Calculated properties

Ag4SF [P-1]; DFT (r2SCAN); B/G ratio 5.17; longitudinal sound velocity 3.29 km s⁻¹; speed of sound (transverse waves) 1.29 km s⁻¹; Debye-averaged speed of sound 1.46 km s⁻¹; ΘD 170 K; κL,min 0.49 W/mK
CuMg₂TeO₆ [P1]; DFT (r2SCAN); B/G ratio 2.16; longitudinal sound velocity 6.61 km s⁻¹; speed of sound (transverse waves) 3.54 km s⁻¹; Debye-averaged speed of sound 3.95 km s⁻¹; ΘD 534 K; κL,min 1.6 W/mK